Calculated properties

r2SCAN+U gives a (110) slab of Na₂CuCrF₇ (Pnma) (outermost layer a half-occupied layer of F, subsurface F, F, 2 F, 2 F, Na₄Cu₂Cr₂, 2 F, 2 F, F, F and 2 F) a surface energy of 0.59 J/m². r2SCAN with HSE06 band edges gives a Ce-for-Lu substitution in pyrochlore Lu₂Sn₂O₇ (remark: further charges may be stable) a transition level above valence band (+1/0) of 2.79 eV and a transition level below conduction band (+1/0) of 1.63 eV. DFT (r2SCAN) gives a (100) slab of CaBe₁₃ (Fm3̄c) (outermost layer a half-occupied layer of Ca, subsurface 2 Be) a tensile surface stress averaged over directions of 1.0 N/m. r2SCAN+rVV10 predicts that Ca₄GaN (Cmcm) has a formation energy of -0.64 eV per atom. r2SCAN+rVV10 gives a statistically disordered mixed crystal of Hf₀.₈₅₇Pt₀.₁₄₃Se₂ (P3̄m1) a formation energy of -1.36 eV per atom. hybrid DFT (HSE06) gives a (100) slab of Sc₂VO₄(AsO₄) (I4̄m2) (outermost layer 2 O, subsurface Sc₂VO₄As, from the bulk band edges) an ionization potential of 9.02 eV. r2SCAN+rVV10 with HSE06 band edges predicts that interstitial Cl in AcCl₃ (P6₃/m) (remark: further charges may be stable) has an emission width at 300 K (electron capture at charge 0) of 0.58 eV. hybrid DFT (HSE06) predicts that an O-site vacancy in La₂SiO₅ (C2/c) (site 4e at 0 0.25 0.25) (remark: further charges may be stable) has a transition level above valence band (+2/+1) of 3.63 eV, a transition level below conduction band (+2/+1) of 1.93 eV, a transition level above valence band (+1/0) of 3.71 eV and a transition level below conduction band (+1/0) of 1.85 eV. r2SCAN+rVV10 predicts that a (0001) slab of Pr₃TiSb₅ (P6₃/mcm) (outermost layer TiSb₂, subsurface Pr₃Sb₃ and, on the other side, outermost layer Pr₃Sb₃, subsurface TiSb₂) has a mean surface energy of 1.06 J/m² and a mean tensile surface stress averaged over directions of 0.3 N/m. r2SCAN+rVV10 with HSE06 band edges predicts that a N-for-Se substitution in Ba₃InSe₄Br (I4/mcm) has a zero phonon line (electron capture at charge 0) of 1.92 eV, a relaxation energy (electron capture at charge 0) of 0.71 eV, a mean phonon energy (electron capture at charge 0) of 19 meV, a lower bound on the Huang Rhys factor (electron capture at charge 0) of 37.3, a classical barrier to nonradiative capture (electron capture at charge 0) of 0.52 eV and an emission peak if radiative (electron capture at charge 0) of 1.21 eV. r2SCAN+rVV10 with HSE06 band edges predicts that interstitial H in BiO(IO₃) (Pca2₁) (in equilibrium with the phases into which the crystal would decompose) has a formation energy with Fermi level at valence band top (charge +1) of -0.87 eV and a formation energy with Fermi level at valence band top (charge -1) of 3.91 eV. r2SCAN+rVV10 with HSE06 band edges predicts that Zn on the Te site in ordered Mg₀.₇₅Zn₀.₂₅Te (P4̄3m) (remark: further charges may be stable) has a zero phonon line (electron capture at charge +1) of 1.42 eV, a relaxation energy (electron capture at charge +1) of 0.59 eV, a mean phonon energy (electron capture at charge +1) of 17 meV, a classical barrier to nonradiative capture (electron capture at charge +1) of 0.30 eV, an emission peak if radiative (electron capture at charge +1) of 0.83 eV and an emission width at 300 K (electron capture at charge +1) of 0.42 eV. DFT (r2SCAN) gives migration of the Ag interstitial in β-Si₃N₄ (+1 charge state) (remark: this method missed its lab check) a migration barrier (along [0 0 1]) of 0.07 eV. DFT (r2SCAN) gives a (0001) slab of MoNiP₈ (P3̄1c) (outermost layer Ni, subsurface P) a work function of 4.37 eV. hybrid DFT (HSE06) predicts that a Mg-for-In substitution paired with a Si-for-In substitution in c-In₂O₃ (remark: the host may rearrange around Mg_In–Si_In(+2); the host may rearrange around Mg_In(+1)) has a binding energy (positive if they attract) (Mg_In(+1) + Si_In(+1) → Mg_In–Si_In(+2)) of 0.83 eV. DFT (r2SCAN) predicts that a neutral La-site vacancy in rhombohedral perovskite LaGaO₃ (La-rich) has a unrelaxed formation energy of 14.98 eV and a change of net moment of 1 μB. r2SCAN+rVV10 predicts that YBiOS2 (P4/nmm) has an energy above hull of 56 meV/atom, a cohesive energy of 5.13 eV/atom, a density of 5.91 g/cm³ and a formation energy with spin-orbit coupling of -1.898 eV/atom. DFT (r2SCAN) gives a statistically disordered mixed crystal of Nb₂.₄₂₉Hf₂.₅₇₁Te₄ (I4/m) a mixing energy of -18.8 meV/atom, an interaction parameter of -0.135 eV per shared site, a density of 9.53 g/cm³ and a volume above Vegard's law of -0.3 %. r2SCAN+rVV10 with HSE06 band edges predicts that a Tm-for-Cu substitution in Cu₃Ga₃Te₄Se₂ (C2) (site 4c at 0.04 0 0.29) (remark: further charges may be stable; 4f levels left out) has a transition level above valence band (+2/0) of 0.74 eV and a transition level below conduction band (+2/0) of 0.57 eV. DFT (r2SCAN) gives the (10-11) surface of SrNi2Rh3 (P6/mmm) (ending in SrRh2 over Ni) a work function of 3.58 eV. r2SCAN with HSE06 band edges gives a Be-site vacancy in ZnBe₂Se₃ (Cc) (site 4a at 0.0 0.25 0.5) a transition level above valence band (-1/-2) of 1.34 eV and a transition level below conduction band (-1/-2) of 2.19 eV. r2SCAN with HSE06 band edges predicts that Zr vacancy in MgZrIrIn (F-43m) (in the growth that favours it most) (remark: further charges may be stable) has a formation energy with Fermi level in mid gap of -1.09 eV. DFT (r2SCAN) gives the (100) surface of Ba2CaMgAl2F14 (C2/c) (ending in F over Ba) a filled surface states above valence top of 0.27 eV and a tensile surface stress averaged over directions of 0.4 N/m. hybrid DFT (HSE06) gives a (011̄2) slab of Ba₂La₂ZnW₂O₁₂ (R3̄) (outermost layer O, subsurface La, from the bulk band edges) an electron affinity of 1.35 eV.